## hexagonal Ag4AcBa (P6/mmm)
DFT (r2SCAN) results
formation energy: -0.30 eV per atom

## monoclinic MgAg2SrF6 (P21/c)
DFT (r2SCAN) results
mean Bader charge on silver atoms: 0.76 e
mean Bader charge on strontium atoms: 1.70 e
mean Bader charge on magnesium atoms: 1.79 e
mean Bader charge on fluorine atoms: -0.84 e